Simulation summary

Within B2GP-PLYP-D3(BJ)//ωB97X-D3(BJ), gas-phase negative ion formation via e⁻ + LaCl2 → LaCl⁻ + Cl (remark: not checked against measurements; spin-contaminated) is found to have a thermochemical threshold energy at 0 K of 4.35 eV.

Within ωB97M-V//ωB97X-D3(BJ), the gas-phase DEA channel Se(SiH3)Cl + e⁻ → SeCl⁻ + SiH3 (remark: not checked against measurements) is found to have a thermochemical threshold energy at 0 K of 0.60 eV.

Within PBE0-D3(BJ)//ωB97X-D3(BJ), the gas-phase dissociative ionization e⁻ + Ca(OH)2 → Ca(OH)⁺ + OH + 2 e⁻ (remark: not checked against measurements) is found to have a thermochemical threshold energy at 0 K of 9.91 eV.

the gas-phase dissociative electron attachment e⁻ + WCl5(NHMe) → WCl5⁻ + NHMe was studied in B2GP-PLYP-D3(BJ)//ωB97X-D3(BJ) (remark: not checked against measurements), where its thermochemical threshold energy at 0 K equals -0.74 eV.